First-principles data

Task: estimate the rev-vdW-DF2//r2SCAN+rVV10 result for the reaction Zr(NMe2)4 → Zr(NMe2)3* + NMe2* (Zr(NMe2)4 = tetrakis(dimethylamido)zirconium) at a full inhibitor layer of acetylacetone (enol) (bound by Hacac → C5H7O2* + ½ H2; 2.7 per nm²) on clean W(110) surface (1.48 nm² supercell) (remark: not checked against measurements; from a constrained structure, not a true saddle; the inhibitors move aside, over an unknown barrier).
Answer: transition-state energy (relative to the separated reactants) 1.79 eV, activation barrier (from the adsorbed state) 2.44 eV and shift of the transition-state energy by the inhibitor (inhibited less uninhibited surface, each at its best site) 4.95 eV

Task: estimate the rev-vdW-DF2//r2SCAN+rVV10 result for the reaction O-H* + Mo(C6H6)2 → O-Mo(C6H6)(C6H6·H)* at a full inhibitor layer of bis(dimethylamino)dimethylsilane (bound by SiMe2(NMe2)2 + H* → SiC4H12N* + C2H7N; 2.1 per nm²), less one molecule per cell, on non-crystalline SiO2 with 4.1 surface OH groups per square nanometer (1.45 nm² supercell) (remark: not checked against measurements; a spectator ligand has slipped on or left its metal; a structure isn't fully relaxed; one patch of a glass that a learned potential made; the reference layer relaxed to a lower form; the slab has a lower form).
Answer: transition-state energy (relative to the separated reactants) 1.33 eV and shift of the transition-state energy by the inhibitor (inhibited less uninhibited surface, each at its best site) 1.32 eV

Task: estimate the r2SCAN+rVV10 result for the reaction Mo(CO)6 → MoC6O6(NH2)* (in which the surface's Si-N bond parts, with what it took from the surface in brackets) at a full inhibitor layer of 2,2,6,6-tetramethyl-3,5-heptanedione (enol) (bound by Hthd + NH2* → C11H19O2* + NH3; 1.7 per nm²) on a-Si3N4 slab terminated by NH2 (4.3 nm⁻²) and NH (4.3 nm⁻²) (1.16 nm² supercell) (remark: not checked against measurements; from a constrained structure, not a true saddle; its edge-sharing tetrahedra may be unusually reactive; one patch of a glass that a learned potential made; the slab has a lower form).
Answer: transition-state energy (relative to the separated reactants) 4.12 eV, activation barrier (from the adsorbed state) 4.54 eV and shift of the transition-state energy by the inhibitor (inhibited less uninhibited surface, each at its best site) 3.12 eV

Task: estimate the optB88-vdW//r2SCAN+rVV10 result for the reaction Hf(NMe2)4 → Hf(NMe2)3* + NMe2* (Hf(NMe2)4 = tetrakis(dimethylamido)hafnium) at a full inhibitor layer of benzotriazole (bound by benzotriazole → C6H5N3*; 1.9 per nm²) on bare Ru(0001) (1.57 nm² cell) (remark: not checked against measurements; an unconfirmed saddle).
Answer: transition-state energy (relative to the separated reactants) -0.76 eV, activation barrier (from the adsorbed state) 0.53 eV and shift of the transition-state energy by the inhibitor (inhibited less uninhibited surface, each at its best site) 1.80 eV

Q: What does HSE06-D3(BJ)//r2SCAN+rVV10 give for the reaction O-[C3H7Cl2Si]* + HfCp(NMe2)3 → O-Hf(C5H5)(NMe2)2* + [C3H7Cl2Si]NMe2* (HfCp(NMe2)3 = (cyclopentadienyl)tris(dimethylamido)hafnium) at a full inhibitor layer of trichloro(propyl)silane (bound by Si(nPr)Cl3 + H* → SiC3H7Cl2* + HCl; 2.5 per nm²), less one molecule per cell, on non-crystalline HfO2 with 6.7 surface OH groups per square nanometer (1.19 nm² supercell) (remark: not checked against measurements; one patch of a glass that a learned potential made)?
A: The transition-state energy (relative to the separated reactants) is 0.96 eV and the activation barrier (from the adsorbed state) is 2.21 eV.

Q: What does rev-vdW-DF2//r2SCAN+rVV10 give for the reaction [C6H6N]* + WF6 → F* + [C6H6N]WF5 at a full inhibitor layer of aniline (bound by aniline + OH* → C6H6N* + H2O; 4.5 per nm²), less one molecule per cell, on non-crystalline Al2O3 with 7.2 surface OH groups per square nanometer (1.11 nm² supercell) (remark: not checked against measurements; from a constrained structure, not a true saddle; one patch of a glass that a learned potential made; the slab has a lower form)?
A: The transition-state energy (relative to the separated reactants) is 0.86 eV and the activation barrier (from the adsorbed state) is 1.38 eV.

Task: estimate the r2SCAN+rVV10 result for the reaction MoCl5 → MoCl4* + Cl* at a full inhibitor layer of trimethoxy(phenyl)silane (bound by SiPh(OMe)3 → SiC8H11O2* + CH3O*; 1.1 per nm²) on bare TiN(100) (1.78 nm² cell) (remark: not checked against measurements; its electronic state is in doubt).
Answer: transition-state energy (relative to the separated reactants) -6.08 eV, activation barrier (from the adsorbed state) 1.02 eV, shift of the transition-state energy by the inhibitor (inhibited less uninhibited surface, each at its best site) -0.45 eV and reaction energy (from the separated reactants to the adsorbed products) -6.64 eV